First-principles data

crystal & space group & system & method & result \\
\hline
Ta7W5 & P4/mmm & (1 1 1) surface & r²SCAN & specific surface energy 3.07 J m-2 \\
titanium digermanide & Cmcm & - & r²SCAN & root-mean-square band velocity at EF 4.54 10⁵ m/s; plasma frequency along the a axis 3.37 eV; plasma frequency ωp along b 1.92 eV; ħω_p,c 3.43 eV \\